{"compound": "GaSiO3", "space_group": "P-31m", "system": "wavelength: 248", "method": "DFT-HSE06", "248 nm refractive index calculated with the HSE06 hybrid functional": 1.93, "double refraction at 248 nm calculated from HSE06 hybrid-functional bands": 0.096}
{"compound": "stannite-type Cu₂CdSiTe₄", "system": "wavelength: 248", "method": "DFT-HSE06", "248 nm refractive index calculated with the HSE06 hybrid functional": 2.63, "double refraction at 248 nm calculated from HSE06 hybrid-functional bands": 0.305}